DFT results

According to r²SCAN molecular dynamics, the recoil ejection of Cl from the surface of Mo(110), with half a layer of O in threefold hollows (2×1), then modified (added Cl: 7.2 per nm²) (one trajectory with 3.317 eV imparted along the outward normal to the topmost atom, Cl, held to the surface by 3 Cl-Mo bonds, 1.12 nm² surface cell at 0 K) (remark: the fragment may still share charge with the slab where its flight was stopped) has an atomic-sphere-projected spin magnetic moment of the chlorine at 13.99 fs into the trajectory of 0.00 μ_B, an atomic-sphere-projected spin magnetic moment of the chlorine at 26.3 fs into the trajectory of 0.00 μ_B, an atomic-sphere-projected spin magnetic moment of the chlorine at 43.5 fs into the trajectory of 0.00 μ_B, an atomic-sphere-projected spin magnetic moment of the chlorine at 64.5 fs into the trajectory of 0.00 μ_B and an atomic-sphere-projected spin magnetic moment of the chlorine at 85.5 fs into the trajectory of 0.33 μ_B.
At the r²SCAN molecular dynamics level, the recoil ejection of Cl from the surface of HCl-dosed clean amorphous InGaZnO₄, 1.7 HCl/nm² (5.158 eV Cl recoil perpendicular to and away from the surface, site 0.61 Å below the outermost atom, 1 Cl–Ga surface bond, cell area 1.16 nm², 0 K, one run) (remark: a learned potential made the glass) shows an atomic-sphere-projected spin magnetic moment of the chlorine at 10.3 fs into the trajectory of 0.00 μ_B, an atomic-sphere-projected spin magnetic moment of the chlorine at 20.8 fs into the trajectory of 0.00 μ_B, an atomic-sphere-projected spin magnetic moment of the chlorine at 34.3 fs into the trajectory of 0.00 μ_B, an atomic-sphere-projected spin magnetic moment of the chlorine at 50.8 fs into the trajectory of 0.00 μ_B, an atomic-sphere-projected spin magnetic moment of the chlorine at 68.8 fs into the trajectory of 0.36 μ_B and an atomic-sphere-projected spin magnetic moment of the chlorine at 91.3 fs into the trajectory of 0.41 μ_B.